Q: What does r²SCAN give for Cd_Al (next to 9 Al and 5 Ru) in Al3Ru2 (I4/mmm) (1/27 substitution)?
A: The unit-cell parameter a is 3.078 Å, the cell length c is 14.42 Å, the average distance from the impurity site to the 14 nearest atoms is 2.819 Å and the relative change in mean atomic volume is 1.041 %.

Task: estimate the HSE06@PBE result for Ga_B× (site 3 of 4) in Ga3B4As7 (Cm) (calculated in a cell of 42 atoms).
Answer: calculated largest eigenvalue gap in the neighborhood of the Fermi level 1.022 eV

Task: estimate the PBEsol+D3 result for the (100) Ga3P2As surface (Imm2) (3.9-Å-thick slab) (remark: doubtful: it includes the strain energy of another functional's geometry).
Answer: surface energy σ 0.8 J/m^2

Q: What does GGA-PBEsol give for Vac_Ti× in NbTaTiC3 (I4mm) (calculated in a cell of 30 atoms)?
A: The average outward breathing displacement of the defect's nearest neighbours is 0.059 Å and the maximum host-atom displacement is 0.076 Å.

Q: What does SCAN give for AgLi3Pt2H4 (C2) (remark: doubtful: it includes the strain energy of another functional's geometry)?
A: The enthalpy of formation is -0.4 eV atom⁻¹.

Q: What does GGA-PBE give for the (100) ordered Sc0.8Al0.2N surface (C2/m) (13.6-Å-thick slab)?
A: The average nearest-neighbor distance is 2.096 Å, the geometric slab thickness excluding atomic radii is 12.29 Å and the separation of the closest pair of atoms is 1.882 Å.

Task: estimate the GGA-PBE result for ordered Ge1.5Si1.5N4 (R-3m).
Answer: unit-cell parameter a 5.695 Å, cell length c 13.94 Å, theoretical density 5.268 g/cc, average nearest-neighbor distance 1.850 Å and mean bond length at the Si site for 4-fold coordination 1.848 Å

Task: estimate the MACE-MPA-0+D3(BJ) (machine-learned potential) result for Ge_Ga in ordered In0.5Ga0.5N (R3m) (1/7 substitution).
Answer: substitution energy 0.7 eV

Q: What does GGA-PBE give for a nanosheet of ordered W0.5Mo0.5Te2?
A: The density of states N(E) averaged over approximately E_F ± 0.4 eV is 0.257 states/eV per atom.

Q: What does PW91 give for the (110) MgTi surface (Pm-3m) (7.1-Å-thick slab) (remark: doubtful: it includes the strain energy of another functional's geometry)?
A: The surface energy σ is 1.4 J/m^2.

Task: estimate the GGA-PBEsol result for Ti3Zn2O8 (R-3m).
Answer: average volume per atom 11 Å^3/atom

Q: What does optB88-vdW give for a neutral Si interstitial in Zn4GeSiO8 (I-4) (28-atom cell, from the pure elements) (remark: doubtful: it includes the strain energy of another functional's geometry)?
A: The formation energy is 1.9 eV.

Task: estimate the HSE06@PBE result for La2OS2 (Pnma).
Answer: calculated band-gap energy 3.2 eV

Q: What does WC give for the (100) surface of Pt2Pd3 (C2/m) (8.1 Å film)?
A: The density of states N(E) averaged over approximately E_F ± 0.2 eV is 2.061 states/eV per atom.

Q: What does SevenNet-l3i5 (machine-learned potential) give for the (010) MnP-type cobalt arsenide surface (3.5-Å-thick slab)?
A: The surface energy σ is 0.7 J/m^2.

Task: estimate the revPBE+D3(BJ) result for a nanosheet of ordered Sn0.5Ge0.5SSe (Cm) (N = 2 layers).
Answer: reciprocal of the direction-averaged inverse hole effective mass 0.288 m0

Q: What does BLYP give for a (001) film of NiO (about 10 Å thick) (remark: doubtful)?
A: The density of states N(E) averaged over approximately E_F ± 0.2 eV is 1.114 states/eV per atom.

Q: What does LDA give for Si_i× in ordered Mg2Ge0.5Si0.5O4 (P3m1) (calculated in a cell of 28 atoms)?
A: The calculated largest eigenvalue gap in the neighborhood of the Fermi level is 2.034 eV and the calculated energy gap between occupied and unoccupied states is 0.957 eV.

Task: estimate the revTPSS result for the (001) surface of galena (PbS) (Fm-3m) (6.0 Å film) (remark: doubtful: it includes the strain energy of another functional's geometry).
Answer: surface energy σ 0.1 J/m^2

Q: What does GGA-PBEsol give for Ge_Sb in zinc tin antimonide (I-42d) (1/16 substitution) (remark: doubtful)?
A: The substitution energy is 0.4 eV.

Task: estimate the GGA-PBEsol result for the (11-20) ordered Si0.5Ge0.25Sn0.25 surface (P3m1) (H-passivated thin film, t = 4.1 Å).
Answer: E_vac − E_VBM 5.4 eV

Q: What does PBE+D3(BJ) give for a nanosheet of ordered Hf0.5Zr0.5SeTe (P2/m) (1L nanosheet)?
A: The density of states N(E) averaged over approximately E_F ± 0.2 eV is 0.192 states/eV per atom.

Q: What does MACE-MPA-0 (machine-learned potential) give for Vac_C× in Ti3CN2 (P21/m) (24-atom simulation cell, with respect to the elemental phases)?
A: The formation energy is 1.3 eV.

Task: estimate the r²SCAN result for a (100) slab of WTa (thickness ≈ 11 Å, Nb substituted for the outermost Ta).
Answer: electron work function 3.9 eV